DFT results

Formula  Symmetry  Case  Functional  Result
L12 Ir3Ta  Pm-3m, no. 221  -  HSE06  single-crystal elastic constant C44 293.6 GPa; VRH Poisson's ratio 0.225; polycrystalline P-wave velocity 5.683 km s⁻¹; polycrystalline transverse sound velocity 3.386 km s⁻¹; elastic Debye temperature θ_D 456.1 K
Pb4SSe2Te  R-3m, no. 166  R3m configuration, 40% heteroatomic pairs  DSH+SOC  calculated band-gap energy 0.15 eV
Rb3SbTe4  I-43m, no. 217  -  r2SCAN  mean atomic volume 43.5 Å³/atom
AlRhRuTi  F-43m, no. 216  under biaxial strain of +1.2% in the (110) plane  r2SCAN  ρ_calc 8.229 g cm⁻³; mean nearest-neighbour (NN) spacing 2.615 Å; shortest Ti nearest-neighbour distance 2.615 Å; maximum first-shell bond length around titanium 2.654 Å; lattice strain perpendicular to the (110) planes -0.831 %
Pr2O2Se  P-3m1, no. 164  -  MS-B86bl  net magnetic moment μ 0.80 Bohr magnetons per atom
InPt2Cr  P4/mmm, no. 123  -  MN15-L  net magnetic moment μ 0.00 Bohr magnetons per atom
C10H14FeN4O12  P-1, no. 2  -  TASK  largest atomic spin magnetic moment 3.877 μB
Mo4IrRhNi2  P4/mmm  -  PBEsol  lowest zone-center optical phonon frequency (negative if imaginary) 120.5 cm⁻¹